- AuInYZn [F$\bar{4}$3m]: PET-OMAD-S (machine-learned potential) longitudinal sound speed in the polycrystalline material 3.421 km/s, transverse sound velocity v$_{t}$ of the polycrystalline aggregate 1.519 km/s, Debye characteristic temperature from elastic data 188.6 K
- Sr3SbBr3 [Pm-3m]: PET-OMAD-S+D3(BJ) (machine-learned potential) longitudinal sound speed in the polycrystalline material 3.619 km/s, transverse sound velocity v$_{t}$ of the polycrystalline aggregate 2.061 km/s, Debye characteristic temperature from elastic data 208.4 K
- antifluorite Na$_{2}$Se: PBEsol longitudinal sound speed in the polycrystalline material 4.117 km/s, transverse sound velocity v$_{t}$ of the polycrystalline aggregate 2.370 km/s, Debye characteristic temperature from elastic data 265.1 K
- Al$_{4}$La$_{4}$SSe [C2/m]: PBEsol longitudinal sound speed in the polycrystalline material 5.109 km/s, transverse sound velocity v$_{t}$ of the polycrystalline aggregate 3.029 km/s, Debye characteristic temperature from elastic data 340.6 K